## Ca2ZnGa3Al4 (P-4m2, No. 115)
r2SCAN+SOC results
formation energy: -0.37 eV per atom

## LaNi2PN (Cmcm)
SOGGA11 results
formation energy: -0.88 eV per atom

## Sc2Zr2FeRuCo2 (I4mm, No. 107)
hybrid DFT (HSE06) results
formation energy: -0.23 eV per atom

## Na2InBiIBr5 (P1, No. 1)
MS-B86bl results
remark: doubtful: it includes the strain energy of another functional's geometry
formation energy: -0.99 eV per atom

## Li5InO4 (P2/m, No. 10)
TPSS results
formation energy: -1.83 eV per atom

## HfCoP (P-62m, No. 189)
DFT-PBEsol results
formation energy: -1.13 eV per atom

## BeZn2Se2Te (P3m1, No. 156)
PET-OMat-S (machine-learned potential) results
formation energy: -0.62 eV per atom

## AgAuPbO2 (C2/c, No. 15)
BEEF-vdW results
formation energy: -0.59 eV per atom

## Ni4CuAl3 (P4/mmm)
DFT-PBEsol results
formation energy: -0.52 eV per atom

## Nb5AlC2 (P-6m2)
DFT (r2SCAN) results
formation energy: -0.47 eV per atom

## ScTaP2 (P4/mmm, No. 123)
DFT (r2SCAN) results
formation energy: -1.11 eV per atom

## WMoSi3C5 (R3m, No. 160)
DFT (r2SCAN) results
formation energy: 0.14 eV per atom

## MgBePb2P4 (I-4, No. 82)
DFT-PBEsol results
formation energy: -0.03 eV per atom

## TaNbC (P31m, No. 157)
DFT-PBEsol results
formation energy: -0.59 eV per atom

## Ga5Al3As8 (R3m, No. 160)
vdW-DF results
remark: doubtful: it includes the strain energy of another functional's geometry
formation energy: -0.43 eV per atom

## VWN (Imma, No. 74)
hybrid DFT (HSE06) results
formation energy: -0.57 eV per atom

## MoP (P63/mmc, No. 194)
DFT (LDA) results
formation energy: -0.73 eV per atom

## Heusler TiFe2Sn (Fm-3m, No. 225)
DFT (r2SCAN) results
remark: doubtful: the run may have ended in a false, metastable or unconverged electronic or spin state
formation energy: -0.07 eV per atom

## Sr2GeO4 (Ama2, No. 40)
DFT-PBEsol results
formation energy: -2.54 eV per atom

## Zr4In2BO (P-3m1, No. 164)
MACE-MPA-0 (machine-learned potential) results
formation energy: -0.92 eV per atom

## NiAlSb (F-43m)
RPA@r2SCAN results
formation energy: -0.35 eV per atom

## W3V (Fm-3m, No. 225)
hybrid DFT (HSE06) results
formation energy: -0.10 eV per atom

## NaAsTe2 (R3m, No. 160)
PET-MAD-S 1.6+D3(BJ) (machine-learned potential) results
formation energy: -0.43 eV per atom

## Na2CaSnBr6 (R3, No. 146)
DFT (r2SCAN) results
formation energy: -1.76 eV per atom